Within finite-field PBEsol, those unreacted O-H bonds that were held in place (4 per cell) around the step O-H* + SiMe3(NC4H8) → O-SiMe2(NC4H8)* + CH4 on α-cristobalite SiO2(101) with 4.9 single silanols per nm² (1.6 nm² cell) (remark: not checked against measurements; the product may have lower forms; each bond is taken as a local mode) is found to have a total infrared stretching intensity after the reaction step, polarised perpendicular to the surface of 19 km/mol.
Those unreacted Si-H bonds that were held in place (7 per cell) around the step SiHCl3(g) → SiHCl2* + Cl* (at two bonded surface atoms (bare Si and bare Si)) on Si(110) with adsorbed H covering the rest of the surface (1.3 nm² cell) was studied in finite-field PBEsol (remark: not checked against measurements; each bond is taken as a local mode), where its ΣI_IR of their stretches (before the step, E ∥ surface normal) equals 53 km/mol.
Those unreacted C-H bonds that were held in place (12 per cell) around the step C-H* + SiMe3(NMe2) → C-SiMe3* + HNMe2 on diamond(111) with 1 ML of H (one on each surface C atom) (0.9 nm² cell) was studied in finite-field PBEsol (remark: not checked against measurements; each bond is taken as a local mode), where its ΣI_IR of their stretches (before the step, E ∥ surface normal) equals 153 km/mol.
Within finite-field PBEsol, those unreacted O-H bonds that were held in place (5 per cell) around the step O-H* + SiMe3(NMe2) → O-SiMe3* + HNMe2 on hydroxylated bixbyite In2O3(111), with 3.4 bridging OH per nm² (1.8 nm² cell) (remark: not checked against measurements; each bond is taken as a local mode) is found to have a ΣI_IR of their stretches (before the step, E ∥ surface normal) of 80 km/mol.